First-principles data

## near-interface V_O, SiO2 on the polar faces of GaN, 3.0 Å into the amorphous SiO2 from interface 1, the Ga face, (0001), of GaN against SiO2, total charge 0, reaction: among the atoms of Si-Si + a free H atom, a step that breaks Ga-O and forms Si-H
RPBE results
remark: one path at one site in one model; the start was held apart, and is no minimum; not checked against measurements
energy of the initial state relative to the neutral site alone and an isolated H atom: -0.81 eV

## an O vacancy near the interface of SiO2 on the polar faces of Al0.25Ga0.75N, 3.0 Å into the amorphous SiO2 from interface 1, the metal face, (0001), of Al0.25Ga0.75N against SiO2, total charge 0, reaction: Si-Si + a free H atom → Si• + H-Si, or a bridge of H
HISS results
remark: one path at one site in one model; not checked against measurements
energy of the initial state relative to the neutral site alone and an isolated H atom: 0.04 eV
energy of the transition state relative to the neutral site alone and a free H atom: 0.28 eV
E_FS relative to neutral site + free H atom: -0.54 eV

## normal Si-O bond near the interface of a-Al2O3 on a-SiO2, 0.4 Å into the amorphous Al2O3 from interface 1, total charge 0, reaction: among the atoms of Si-O + a free H atom, a step that breaks Al-O, Al-O and Al-O and forms Al-O and O-H
DFT-r2SCAN results
remark: one path at one site in one model; not checked against measurements
energy of the initial state relative to the neutral site alone and an isolated H atom: -0.14 eV
E_FS relative to neutral site + free H atom: 1.08 eV

## an O vacancy near the interface of SiO2 on the polar faces of 4H-SiC, 5.6 Å into the amorphous SiO2 from interface 2, the C face, (000-1), of 4H-SiC against SiO2, total charge 0, reaction: Si-Si + a free H atom → Si• + H-Si, or a bridge of H
HISS results
remark: one path at one site in one model; not checked against measurements
energy of the initial state relative to the neutral site alone and an isolated H atom: 0.03 eV
energy of the transition state relative to the neutral site alone and a free H atom: 0.19 eV
E_FS relative to neutral site + free H atom: -1.12 eV